Simulation summary

compound; case; method; remark; desorption energy of the etch product [eV]
fluorinated α-Al2O3(0001), θ(F) = 10.2 nm⁻²; reaction Al(DME)* + 3 F* → Al vacancy + AlF3(DME)(g) (DME = 1,2-dimethoxyethane) at a top Al atom (originally bonded to 3 F and 3 O), in a rebuilt form of the surface, 1.37 nm² cell; rev-vdW-DF2//r2SCAN+rVV10; "not checked against measurements; a state may be metastable; the surface has many rebuilt forms, and lower ones may exist"; 4.74
CuCl (110); reaction Cu(TMEDA)* + Cl* → Cu vacancy + CuCl(TMEDA)(g) (TMEDA = tetramethylethylenediamine) at a top Cu atom (originally bonded to 3 Cl), 1.60 nm² cell; ωB97M-V//r2SCAN+rVV10; "not checked against measurements; the whole slab distorted, so it may not be the real surface"; 1.82
fivefold site of GaF3(01-12); reaction Ga(CO)2* + 3 F* → Ga vacancy + GaF3(CO)2(g) at a top Ga atom (originally bonded to 5 F), 2.01 nm² cell; r2SCAN+rVV10; "not checked against measurements; a state may be metastable"; 3.17
F-terminated m-HfO2(-111) (18.3 F nm⁻²); "reaction Hf(SCH3)2* + 2 F* → Hf vacancy + HfF2(SCH3)2(g) at a top Hf atom (originally bonded to 6 F; already out on the surface, 6.3 Å from its lattice site), in a rebuilt form of the surface, 1.31 nm² cell"; ωB97M-V//r2SCAN+rVV10; "not checked against measurements; includes a rearrangement of the surface; the surface has many rebuilt forms, and lower ones may exist; the surface is metastable, as it has a lower form"; 3.64
bare CoO(100); reaction Co(CH3COO)2* + 2 H* (on O) → Co vacancy holding 2 H + Co(CH3COO)2(g) at a top Co atom (originally bonded to 5 O), 1.42 nm² cell; rev-vdW-DF2//r2SCAN+rVV10; "not checked against measurements; a structure isn't fully relaxed; another spin state is close in energy; its electronic state is in doubt"; 3.01
CoCl2(10-14) with one added CoCl2 unit; reaction CoH2* → CoH2(g) at the added Co atom (originally bonded to 4 Cl), 1.49 nm² cell; r2SCAN+rVV10; "not checked against measurements; a state may be metastable; another spin state is close in energy"; 2.16
α-AlF3(01-12), five-coordinated site; reaction Al(N2H4)2* + 3 F* → Al vacancy + AlF3(N2H4)2(g) at a top Al atom (originally bonded to 5 F), 1.92 nm² cell; rev-vdW-DF2//r2SCAN+rVV10; "not checked against measurements; a state may be metastable"; 5.05
α-PdCl2(110); reaction Pd(THF)* + 2 Cl* → Pd vacancy + PdCl2(THF)(g) at a top Pd atom (originally bonded to 4 Cl), 1.55 nm² cell; rev-vdW-DF2//r2SCAN+rVV10; "not checked against measurements; a state may be metastable"; 3.45
HfF4 (-111); reaction HfH3* + F* → Hf vacancy + HfH3F(g) at a top Hf atom (originally bonded to 6 F), 1.78 nm² cell; ωB97M-V//r2SCAN+rVV10; not checked against measurements; 3.36
LaCl3(10-10); reaction La(CF3COO)3* → La vacancy + La(CF3COO)3(g) at a top La atom (originally bonded to 8 Cl), 1.96 nm² cell; ωB97M-V//r2SCAN+rVV10; not checked against measurements; 5.65
clean (101) surface of anatase TiO2; reaction Ti(tfac)4* + 4 H* (on O) → Ti vacancy holding 4 H + Ti(tfac)4(g) (tfac = trifluoroacetylacetonate) at a top Ti atom (originally bonded to 5 O), 1.55 nm² cell; ωB97M-V//r2SCAN+rVV10; "not checked against measurements; a state may be metastable; crowded by its periodic images"; 3.64
SrF2 (111); reaction SrBr* + F* → Sr vacancy + SrFBr(g) at a top Sr atom (originally bonded to 7 F), 1.29 nm² cell; RPBE//r2SCAN+rVV10; not checked against measurements; 4.74
fluorinated bixbyite In2O3(111), with 3.4 F per nm²; reaction In(THF)* + 3 F* → In vacancy + InF3(THF)(g) at a top In atom (originally bonded to 3 O and 3 F), 1.78 nm² cell; ωB97M-V//r2SCAN+rVV10; "not checked against measurements; a state may be metastable"; 6.03
chlorine-terminated m-HfO2(-111) with a Cl surface density of 9.2 nm⁻²; reaction Hf(OiPr)3* + Cl* → Hf vacancy + HfCl(OiPr)3(g) at a top Hf atom (originally bonded to 4 O and 3 Cl), 1.31 nm² cell; ωB97M-V//r2SCAN+rVV10; "not checked against measurements; includes the strain of a crowded layer; may include a rearrangement of the surface"; 2.78
ScF3(100) at its sixfold site; reaction Sc(OCH3)* + 2 F* → Sc vacancy + ScF2(OCH3)(g) at a top Sc atom (originally bonded to 6 F), 1.62 nm² cell; rev-vdW-DF2//r2SCAN+rVV10; "not checked against measurements; includes a rearrangement of the surface; the vacancy's form may be peculiar to r2SCAN+rVV10"; 4.47
bare rutile SnO2(110); reaction Sn(OiPr)4* + 4 H* (on O) → Sn vacancy holding 4 H + Sn(OiPr)4(g) at a top Sn atom (originally bonded to 5 O), 1.29 nm² cell; ωB97M-V//r2SCAN+rVV10; "not checked against measurements; a state may be metastable; sensitive to the slab's thickness"; 3.86
MnCl2 (10-14); reaction Mn(SMe2)* + 2 Cl* → Mn vacancy + MnCl2(SMe2)(g) at a top Mn atom (originally bonded to 5 Cl), 1.58 nm² cell; ωB97M-V//r2SCAN+rVV10; not checked against measurements; 3.14
pristine bixbyite Sc2O3(111) surface; reaction Sc(OCH3)3* + 3 H* (on O) → Sc vacancy holding 3 H + Sc(OCH3)3(g) at a top Sc atom (originally bonded to 5 O), 1.67 nm² cell; rev-vdW-DF2//r2SCAN+rVV10; not checked against measurements; 5.32
InF3 (01-12); reaction In(CF3COO)2* + F* → In vacancy + InF(CF3COO)2(g) at a top In atom (originally bonded to 6 F), 1.17 nm² cell; RPBE//r2SCAN+rVV10; "not checked against measurements; a state may be metastable"; 2.18
β-phase ZrF4(100) with a single added ZrF4 unit; reaction Zr(dmae)* + 3 F* → ZrF3(dmae)(g) (dmae = 2-dimethylaminoethoxide) at the added Zr atom (originally bonded to 6 F), 1.54 nm² cell; r2SCAN+rVV10; not checked against measurements; 2.88
LaF3 (0001); reaction La(CF3COO)3* → La vacancy + La(CF3COO)3(g) at a top La atom (originally bonded to 9 F), 1.33 nm² cell; RPBE//r2SCAN+rVV10; not checked against measurements; 1.78
YF3(010); reaction YI2* + F* → Y vacancy + YFI2(g) at a top Y atom (originally bonded to 8 F), 1.66 nm² cell; rev-vdW-DF2//r2SCAN+rVV10; not checked against measurements; 5.37
MgF2 (110); reaction Mg(SCH3)2* → Mg vacancy + Mg(SCH3)2(g) at a top Mg atom (originally bonded to 5 F), 1.58 nm² cell; RPBE//r2SCAN+rVV10; "not checked against measurements; a state may be metastable"; 2.19
pristine bixbyite Y2O3(111) surface; reaction YCl3(CH3CN)2* + 3 H* (on O) → Y vacancy holding 3 H + YCl3(CH3CN)2(g) at a top Y atom (originally bonded to 5 O), 1.94 nm² cell; HSE06-D3(BJ)//r2SCAN+rVV10; "not checked against measurements; a state may be metastable"; 6.14